Simulation summary

HSE06 predicts that a water molecule added to amorphous gallium–zinc oxide (Ga:Zn = 5:1), either intact or as two hydroxyl groups (at a site beside a void where it rests at charge 0 as a whole molecule, with O bonded to Ga at 2.05 Å) (remark: a learned potential made the glass; not checked against measurements, and a related check on crystals missed; one site in one model; includes a lasting rearrangement of the glass) has an energy of the dissociated state (two OH groups) relative to the molecular state of 0.44 eV. DD-PBE0 predicts that one extra H2O molecule (intact or dissociated into two OH groups) in amorphous In-Ga-Zn-O (In:Ga:Zn = 1:1:4) (at a site beside a void where it rests at charge 0 as two hydroxyls, with O bonded to Zn at 2.06 Å, Zn at 2.14 Å, In at 2.20 Å, and O bonded to Zn at 2.06 Å, In at 2.20 Å) (remark: a learned potential made the glass; not checked against measurements, and a related check on crystals missed; one site in one model; includes a lasting rearrangement of the glass) has an energy of the dissociated state (two OH groups) relative to the molecular state of -1.37 eV.